Formula; Symmetry; Case; Functional; Formation energy with Fermi level at valence band top (charge 0) [eV]
Mg3ZnO4; Cm; Mg on Zn's site, in the growth that favours it most; r²SCAN with HSE06 band edges; 0.16